Calculated properties

Within r2SCAN, an O atom (neighbours Zn at 1.93 Å (which has 3 O), Zn at 2.02 Å (4 O), In at 2.10 Å (5 O), In at 2.25 Å (6 O); 2.25 Å from the defect) at an O vacancy (charge +2; the missing O was bonded to 1 In and 3 Zn; nearest metals Zn at 1.9 Å, Zn at 2.1 Å, In at 2.6 Å, Zn at 2.9 Å and Ga at 3.3 Å) in amorphous InGaZnO4 (cooled at 270 K/ps) (remark: such values missed their lab check; a learned potential made the glass; includes a lasting rearrangement of the glass) is found to have a C_Q(¹⁷O) of 2.70 MHz and an asymmetry parameter η of the electric field gradient tensor of 0.66.